Computed values

tetragonal MgCd3Te4 in I-42m, ε_biax = -0.75% in the (110) plane / DFT-r2SCAN / me*: 0.13 mₑ